With r2SCAN, we obtain for GeSi3 (space group P-4m2) a shear modulus of 66 GPa and a modulus of elasticity of 160 GPa.

With r2SCAN+rVV10, we obtain for B2 ScIr (space group Pm-3m) a shear modulus of 82 GPa and a modulus of elasticity of 214 GPa.

With r2SCAN, we obtain for InGaTe (space group P2_1/m) a shear modulus of 17 GPa and a modulus of elasticity of 44 GPa.

Calculations on Pr3Co2Sn7 (space group Cmmm) with r2SCAN yield a shear modulus of 39 GPa and a modulus of elasticity of 101 GPa.